DFT results

* WMo2TiSe8 (space group P3m1), under uniaxial strain of +2.4% in the [11-20] direction: HSE06+D3(BJ) volume 19.5 Å³ per atom
* CrRhPtPd (space group P4mm): DFT-PBEsol volume 13.7 Å³ per atom
* HgGeBi2 (space group I-42d), +0.8% uniaxial strain along [110]: DFT (r2SCAN) volume 35.2 Å³ per atom
* Fe4CoNi15 (space group P4/mmm), under uniaxial strain of -2% in the [110] direction: DFT (r2SCAN) volume 10.7 Å³ per atom
* LaZnPO (space group R-3m): MACE-MPA-0 (machine-learned potential) volume 18.6 Å³ per atom
* Ba2PtO2F2 (space group I4/mmm): DFT (r2SCAN) volume 17.4 Å³ per atom
* Ga3Se3S (space group R-3m): hybrid DFT (HSE06) volume 21.7 Å³ per atom
* TiNb2WC4 (space group R3m): PET-OMAD-S (machine-learned potential) volume 10.5 Å³ per atom